[r²SCAN] monoclinic MgZrNb2O8 (space group #5), neutral Mg antisite on the Nb site (Mg_Nb) (site 2 of 2), calculated in a cell of 24 atoms: total magnetization of the cell = 3 μB, highest spin magnetic moment among all atomic sites = 0.763 μB
[HSE] tetragonal ScRhGa5 (space group #123): DOS near EF (about ±0.4 eV) = 0.240 states/eV per atom
[GGA-PBEsol] monoclinic Rh3Ni7 (space group #12): heat of formation = 0.05 eV per atom
[HISS] tetragonal Cs2PdH4 (space group #139): computed Eg = 4.13 eV